Computed values

- Ti2NbMn3 in P4/mmm: DFT-r2SCAN shear modulus 76.2 GPa, tensile modulus 192 GPa, Poisson's ratio 0.26, mass density 7.01 g/cm^3, hydrostatic bulk modulus 134 GPa, elastic anisotropy (universal index) 0.43